r2SCAN+rVV10 predicts that lone ruthenium atom on a free-standing one-layer 1H-WSe₂ membrane with one vacant Se column (two Se atoms missing) (remark: this method missed its lab check) has a binding energy at the most stable site, relative to the free atom (positive = bound) of 4.67 eV, a saddle-point energy for passing through, measured from the free-atom limit of -2.82 eV, a formation energy at the most stable site, referenced to bulk Ru of 2.00 eV, a ΔETS for passing through the sheet (ref. bulk Ru) of 3.86 eV, a ΔE at the most stable site, relative to an adatom on the defect-free sheet of -2.49 eV and an energy of the penetration transition state referenced to the adatom on the pristine sheet of -0.64 eV.